## In₂Se (indium(I) selenide) (P6₃/mmc), (0001)-oriented surface, 22.5 Å slab
r2SCAN+SOC results
work function: 3.52 eV

## Sn₄Si₄C₃Ge₅ (P1)
r2SCAN+SOC results
density of states within about 0.4 eV of the Fermi level: 0.079 states/eV per atom